Calculated properties

With r2SCAN, we obtain for Mo2F5 [C2/c] (remark: not the ground state; doubtful: it includes the strain energy of another functional's geometry) an energy of formation of -2.22 eV per atom.
Calculations on BaAl2ZrO6 [P4/mmm, #123] with rSCAN yield an energy of formation of -3.24 eV per atom.
With PET-OMat-S (machine-learned potential), we obtain for WMoSTe3 [P3m1] (remark: doubtful: it includes the strain energy of another functional's geometry) an energy of formation of -0.31 eV per atom.
With r2SCAN, we obtain for CrMoN2 [P-3m1, #164] (remark: doubtful) an energy of formation of -0.47 eV per atom.
With LDA, we obtain for Pd2GeSi [P21, #4] (remark: doubtful: it includes the strain energy of another functional's geometry) an energy of formation of -0.40 eV per atom.
With PBE, we obtain for Dy3Mn7BC [P63/mmc] an energy of formation of -0.09 eV per atom.
Calculations on Ba2HfZrO6 [P4/mmm, #123] with vdW-DF-cx (remark: doubtful: it includes the strain energy of another functional's geometry) yield an energy of formation of -3.67 eV per atom.
Calculations on HfVPtSe6 [P3m1, #156] with PBE+D3(BJ) yield an energy of formation of -0.75 eV per atom.
With SevenNet-0 (machine-learned potential), we obtain for CoNi2Ge6 [P-3m1] an energy of formation of -0.21 eV per atom.
Calculations on ScNbSe2Te2 [P-6m2] with rev-vdW-DF2 yield an energy of formation of -0.78 eV per atom.
Calculations on HgPbSTe [R3m, #160] with LDA yield an energy of formation of -0.13 eV per atom.
Calculations on Sc2VCo5B2 [P4/mbm, #127] with PBE yield an energy of formation of -0.48 eV per atom.
With SevenNet-0 (machine-learned potential), we obtain for ZrWN2 [P-6m2, #187] an energy of formation of -0.94 eV per atom.
With r2SCAN, we obtain for InAlAs2 [P-6m2] an energy of formation of -0.15 eV per atom.
Calculations on SnSb7 [R-3, #148] with PET-MAD-S 1.6 (machine-learned potential) yield an energy of formation of 0.14 eV per atom.
Calculations on In2Ga3Al3N8 [Pm, #6] with r2SCAN (remark: doubtful: it includes the strain energy of another functional's geometry) yield an energy of formation of -0.78 eV per atom.
With PBE, we obtain for GeV4C4Sn [Imm2, #44] (remark: doubtful: it includes the strain energy of another functional's geometry) an energy of formation of 0.43 eV per atom.
With PBE, we obtain for CrTi2ZrN4 [P2/m, #10] (remark: doubtful: it includes the strain energy of another functional's geometry) an energy of formation of -1.32 eV per atom.
With SevenNet-0 (machine-learned potential), we obtain for Nb4CN3 [Pmmm, #47] an energy of formation of -0.85 eV per atom.
With PBEsol, we obtain for Ba2BiTaO6 [Amm2] (started as Amm2) an energy of formation of -2.50 eV per atom.
With r2SCAN, we obtain for Rb2KVO8 [I-42m, #121] an energy of formation of -1.45 eV per atom.
With LDA, we obtain for Ga2CS [P3m1] an energy of formation of -0.09 eV per atom.
Calculations on SnSiGe2 [P3m1] with LAK (remark: doubtful: it includes the strain energy of another functional's geometry) yield an energy of formation of 0.13 eV per atom.
Calculations on Mg3Hg3S5Se [P3m1] with PBEsol yield an energy of formation of -0.79 eV per atom.